## hydroxylated wurtzite ZnO(0001), with 5.6 bridging OH per nm², C atom (bonded to N and 2 C) of intact adsorbed aniline, coverage 0.92 per nm²
r²SCAN+rVV10 results
remark: the slab has an unscreened polarization field; a bond of the surface opens
bond length C-N: 1.39 Å
bond length C-C: 1.40 Å
height above the adsorbate-free surface's top heavy atom: 1.0 Å

## β-trisilicon tetranitride, carbon interstitial defect (C_i), q = -1, point group Cs
HSE06 at r²SCAN's lattice results
bond length C-N (at the defect): 1.466 Å

## gaseous 1,3-dimethylimidazol-2-ylidene (IMe), C atom (bonded to 2 N), molecule in isolation
r²SCAN+rVV10 results
bond length C-N: 1.36 Å

## Ir(111)-(2×2) with 0.25 ML of O in fcc sites, C atom (in C5H4N; bonded to N and C, and to O of the surface) of reacted pyridine (split into C5H4N (on Ir and O) and H (on Ir)), at a coverage of 0.98/nm²
r²SCAN+rVV10 results
remark: other products may be lower
bond length C-N: 1.37 Å
bond length C-C: 1.41 Å
bond length C-O (to the surface): 1.29 Å
height above the adsorbate-free surface's top heavy atom: 1.5 Å

## wurtzite aluminium nitride [P63mc], carbon interstitial defect (C_i), defect charge +2, point group C3v
r²SCAN results
bond length C-N (at the defect): 1.186 Å
net spin moment: 0 μB

## monoclinic hafnium(IV) oxide, substitutional carbon impurity at the oxygen site neighboring a substitutional nitrogen impurity at the oxygen site (C_O–N_O), net charge +3, oxygen site of coordination number 3, defect symmetry C1
HSE06 at r²SCAN's lattice results
bond length C-N (at the defect): 1.172 Å

## alpha-quartz SiO2 [P3221], C on O's site next to N on O's site, charge 0, C1 symmetry
PBEsol at r²SCAN's lattice results
bond length C-N (at the defect): 1.451 Å

## bare (110) face of NiAl, C atom (bonded to N and 3 C) of intact adsorbed tBuNH2, at a coverage of 1.08/nm²
r²SCAN+rVV10 results
bond length C-N: 1.51 Å
shortest bond length C-C: 1.52 Å
longest bond length C-C: 1.53 Å
height above the adsorbate-free surface's top heavy atom: 3.5 Å